{"formula": "ZnP2S3", "sg": "P3", "xc": "r2SCAN+rVV10", "computed Kane energy EP of the lowest direct interband transition [eV]": 0.01}
{"formula": "K2HgSe2", "sg": "I4/mmm", "xc": "r2SCAN+rVV10", "computed Kane energy EP of the lowest direct interband transition [eV]": 0.00}
{"formula": "Ba15Be4O12Te7", "sg": "P-3m1", "xc": "DFT (r2SCAN)", "computed Kane energy EP of the lowest direct interband transition [eV]": 0.09}
{"formula": "K3TaSe4", "sg": "I-43m", "xc": "DFT (r2SCAN)", "computed Kane energy EP of the lowest direct interband transition [eV]": 1.48}